B2S2O9 (C2) was studied in PBE, where its calculated least direct gap equals 6.42 eV.
Cs2NaAlP2 (Ibam) was studied in HSE06, where its calculated least direct gap equals 2.51 eV.
LiBiO2 (C2/c) was studied in HSE06, where its calculated least direct gap equals 3.42 eV.
Within r2SCAN, LiTlMgTe2 (Pmm2) is found to have a calculated least direct gap of 2.46 eV.